- 4H-SiC (P63mc), Mo on Si's site, on the quasi-cubic site of Si, net spin 2 μB at charge 0 and 3 μB at charge -1: HSE06 (remark: the spin is unsure) transition level above valence band (0/-1) 3.07 eV, transition level below conduction band (0/-1) 0.07 eV
- an adatom of C on free-standing monolayer 2H-MoS2: dielectric-dependent range-separated hybrid r²SCAN (remark: the same atoms are lower as another defect; such values missed their lab check) transition level above valence band (+2/+1) 0.16 eV, transition level below conduction band (+2/+1) 2.59 eV, transition level relative to the vacuum level (+2/+1) -6.50 eV, transition level above valence band (+1/0) 1.07 eV, transition level below conduction band (+1/0) 1.69 eV, transition level relative to the vacuum level (+1/0) -5.59 eV
- cubic boron nitride, O atom occupying a N lattice site (ON), lowest-energy configuration for each charge state: HSE06 (remark: not checked against measurements) transition level above valence band (+1/-1) 5.45 eV, pressure coefficient of the transition level's height above the valence band (+1/-1) 13 meV/GPa, pressure coefficient of the transition level's depth below the conduction band (+1/-1) -10 meV/GPa
- wurtzite beryllia (P63mc), interstitial P (P(i)): HSE06 (remark: a lower state may be missing; the host's gap may be too narrow; this method missed its lab check) transition level above valence band (+1/0) 4.26 eV, transition level below conduction band (+1/0) 5.30 eV, transition level above valence band (0/-1) 5.60 eV, transition level below conduction band (0/-1) 3.97 eV
- N_S in free-standing monolayer 1T-SnS2: rev-vdW-DF2 (remark: such values missed their lab check) transition level above valence band (0/-1) 0.93 eV, transition level below conduction band (0/-1) 0.56 eV, transition level relative to the vacuum level (0/-1) -6.02 eV
- m-zirconium dioxide, interstitial Na (Na(i)): r²SCAN with HSE06 band edges + a polaron self-interaction correction (remark: a lower state may be missing; the host's gap may be too narrow) transition level above valence band (+1/0) 4.69 eV, transition level below conduction band (+1/0) 0.51 eV
- beta-silicon nitride, P atom occupying a Si lattice site (PSi), total magnetization (μB): 1 for q = 0, 0 for q = -1, metastable minimum for q = 0: HSE06 (remark: one charge is never the lowest (negative U); it has rearranged away from the named sites) transition level above valence band (0/-1) 3.25 eV, transition level below conduction band (0/-1) 2.52 eV
- 2H-WS2 (P63/mmc), La on W's site: DD-RSH-CAM (remark: the carriers may be the host's own; not converged with the cell's size; less sure for a partly filled d or f shell; this method missed its lab check) transition level above valence band (0/-1) 0.36 eV, transition level below conduction band (0/-1) 1.26 eV, transition level above valence band (-1/-2) 0.75 eV, transition level below conduction band (-1/-2) 0.87 eV
- cubic indium(III) phosphide (F-43m), Co atom occupying an In lattice site (CoIn): HSE06 (remark: may be too deep; less sure for a partly filled d or f shell; this method missed its lab check) transition level above valence band (0/-1) 0.15 eV, transition level below conduction band (0/-1) 1.26 eV [lab value: InP (F-43m): defect level above the valence band = 0.24 eV (for Co, single acceptor (0/-)), defect level above the valence band = 0.24 eV (for Co, acceptor, substitutional, DLTS and ODLTS)]
- rhombohedral ZnInGaO4 (indium gallium zinc oxide) (R3m), Pt atom occupying a Ga lattice site (PtGa): HSE06 (remark: not converged with the cell's size; spin-orbit coupling matters here, and is left out; less sure for a partly filled d or f shell; a charge may not be stable; the host's gap may be too narrow) transition level above valence band (+2/+1) 0.02 eV, transition level below conduction band (+2/+1) 3.01 eV
- wurtzite zinc oxide, substitutional potassium impurity at the zinc site, μ$_{tot}$(q = 0) = 1 μB, μ$_{tot}$(q = -1) = 0 μB: HSE06 transition level above valence band (0/-1) 0.35 eV, transition level below conduction band (0/-1) 2.19 eV
- cross-layer Cl_SeV_Se complex in suspended monolayer 2H-WSe2: r²SCAN+rVV10 (remark: such values missed their lab check) transition level above valence band (+1/0) 0.58 eV, transition level below conduction band (+1/0) 1.12 eV, transition level relative to the vacuum level (+1/0) -4.76 eV, transition level above valence band (0/-1) 1.55 eV, transition level below conduction band (0/-1) 0.16 eV, transition level relative to the vacuum level (0/-1) -3.80 eV
- monoclinic hafnia, F–vacancy defect pair (FO–VO), lowest-energy configuration for each charge state: HSE06 (remark: the pair may not be bound; its two charges lie on unlike sites or axes; not checked against measurements) transition level above valence band (+2/+1) 3.77 eV, pressure coefficient of the transition level's height above the valence band (+2/+1) -1 meV/GPa, pressure coefficient of the transition level's depth below the conduction band (+2/+1) 1 meV/GPa
- amorphous In2O3 with one O atom replaced by N, in place of an O atom that had three In nearest neighbors at 2.07, 2.08 and 2.14 Å: HSE06 (remark: a learned potential made the glass; not checked against measurements, and a related check on crystals missed; one site in one model) transition level above valence band (+1/-1) 1.83 eV
- rhombohedral BTO, B atom occupying an O lattice site (BO): HSE06 (remark: an unsure finite-size correction; the host's gap is unsure) transition level above valence band (+5/+4) 3.14 eV, transition level below conduction band (+5/+4) 1.15 eV
- C adatom defect in free-standing monolayer MoTe2 (2H phase): HSE06 (remark: the defect holds the carrier little better than the perfect sheet does; the same atoms are lower as another defect; such values missed their lab check) transition level above valence band (0/-2) 1.79 eV, transition level below conduction band (0/-2) -0.22 eV, transition level relative to the vacuum level (0/-2) -3.42 eV
- N on O's site in amorphous In-Ga-Zn oxide (In:Ga:Zn = 1:4:1), at an O site originally bonded to Zn at 1.96 Å, Zn at 1.98 Å, Ga at 2.02 Å, In at 2.17 Å: r²SCAN (remark: a learned potential made the glass; not checked against measurements, and a related check on crystals missed; one site in one model; includes a lasting rearrangement of the glass) transition level above valence band (+1/-1) 1.03 eV
- diamond cubic silicon, substitutional Gd (GdSi): HSE06 (remark: not converged with the cell's size; a charge may not be stable; not checked against measurements; 4f levels left out) transition level above valence band (+1/0) 0.45 eV, transition level below conduction band (+1/0) 0.69 eV, transition level above valence band (0/-1) 0.62 eV, transition level below conduction band (0/-1) 0.52 eV
- wurtzite gallium(III) nitride, interstitial P (P(i)): r²SCAN with HSE06 band edges (remark: a lower state may be missing; the guest may have taken a host atom's site; an unsure finite-size correction; the host's gap may be too narrow) transition level above valence band (+5/+3) 1.13 eV, transition level below conduction band (+5/+3) 2.08 eV
- cubic yttria (Ia-3), Y monovacancy (VY), lowest-energy configuration for each charge state: r²SCAN (remark: its two charges lie on unlike sites or axes; not checked against measurements) transition level above valence band (0/-3) 0.98 eV, pressure coefficient of the transition level's height above the valence band (0/-3) 19 meV/GPa, pressure coefficient of the transition level's depth below the conduction band (0/-3) 8 meV/GPa
- C (Fd-3m), interstitial F: HSE06 (remark: a lower state may be missing; the host's gap may be too narrow; this method missed its lab check) transition level above valence band (+1/0) 3.46 eV, transition level below conduction band (+1/0) 1.84 eV
- monoclinic InAl7N8 (Cm), interstitial Ta (Ta(i)), ordered alloy: DD-RSH-CAM (remark: a lower state may be missing; spin-orbit coupling matters here, and is left out; less sure for a partly filled d or f shell; this method missed its lab check) transition level above valence band (+4/+3) 2.20 eV, transition level below conduction band (+4/+3) 3.03 eV, transition level above valence band (+3/+2) 3.14 eV, transition level below conduction band (+3/+2) 2.09 eV, transition level above valence band (0/-1) 5.08 eV, transition level below conduction band (0/-1) 0.15 eV
- interstitial O in amorphous In-Ga-Zn oxide (In:Ga:Zn = 1:3:2), at a site where it rests at charge 0 as a peroxide ion, with O bonded to Zn at 1.98 Å, Zn at 2.07 Å, and O bonded to Ga at 1.85 Å, Ga at 2.13 Å: r²SCAN (remark: a learned potential made the glass; not checked against measurements, and a related check on crystals missed; one site in one model; includes a lasting rearrangement of the glass) transition level above valence band (0/-2) 0.81 eV
- wurtzite indium(III) nitride, interstitial W (W(i)): r²SCAN with HSE06 band edges (remark: an unsure finite-size correction; a lower state may be missing; spin-orbit coupling matters here, and is left out; less sure for a partly filled d or f shell; the guest may have taken a host atom's site; this method missed its lab check) transition level above valence band (+6/+4) 0.50 eV, transition level below conduction band (+6/+4) 0.18 eV